First-principles data

fluorinated β-Ga2O3(010), with 2.9 terminal F and 8.7 bridging F per nm², surface Ga atom (bonded to 5 O and F; 2.9 Å below the adsorbate-free surface's top heavy atom) beside reacted SiMe3Cl (split into C3H9Si (on F) and Cl (on Ga)), coverage 0.73 per nm² | PBEsol ΔSCF on r²SCAN+rVV10 geometries (remark: its lab check passed, but had no case like this; the surface is metastable, as it has a lower form; its calibration, in a metal, may not carry over; other products may be lower) | Ga 2p3/2 core ionization energy (relative to the vacuum level of the surface with no adsorbate, calibrated using one experimental peak): 1124.34 eV